Calculated properties

When the reaction WCl5* + Si(CH3)3* → WCl4* + SiCl(CH3)3* on W(110) is calculated with harmonic transition-state theory on r²SCAN+rVV10//rev-vdW-DF2 (remark: the same calculation in rev-vdW-DF2 missed its lab check on barriers; only an estimate, as no saddle converged), the log10 of the forward rate constant in s⁻¹ (200 °C, per site at unit coverages) is -14.4, the log10 of the forward rate constant in s⁻¹ (300 °C, per site at unit coverages) is -9.1, the log10 of the forward rate constant in s⁻¹ (400 °C, per site at unit coverages) is -5.3 and the log10 of the backward rate constant in s⁻¹ (300 °C, per site at unit coverages) is -2.9.